1. PbCdTe2 [R-3m]: optB86b-vdW density of states within about 0.2 eV of the Fermi level 0.122 states/eV per atom
2. monoclinic cobalt monogermanide [C2/m], (100) slab, 16.9 Å thick: LDA density of states within about 0.2 eV of the Fermi level 0.646 states/eV per atom
3. Si$_{2}$CGe [P3m1]: WC density of states within about 0.2 eV of the Fermi level 0.242 states/eV per atom, mean Fermi velocity 5.408 10⁵ m/s
4. CSi$_{4}$ [C2/m], (010) slab, 7.0 Å thick: GGA-PBEsol density of states within about 0.2 eV of the Fermi level 0.160 states/eV per atom
5. TiWO$_{4}$ [Cmmm], (010) slab, 10.3 Å thick: optB88-vdW density of states within about 0.2 eV of the Fermi level 0.739 states/eV per atom
6. cobalt monoselenide [P4/nmm], two-dimensional (2D) nanosheet, layer count 2: PBE+D3(BJ) (remark: doubtful: the average over energy may be far from the value at the Fermi level itself, and can even change the other way) density of states within about 0.2 eV of the Fermi level 1.198 states/eV per atom
7. FeMnV$_{2}$ [P4/mmm]: GGA-PBEsol density of states within about 0.2 eV of the Fermi level 0.953 states/eV per atom, mean Fermi velocity 2.533 10⁵ m/s, spin polarisation near the Fermi level 42.11 %, largest spin moment on one atom 0.684 μB
8. Si$_{5}$C [Imm2], (100) slab, 7.1 Å thick: WC (remark: doubtful) density of states within about 0.2 eV of the Fermi level 0.147 states/eV per atom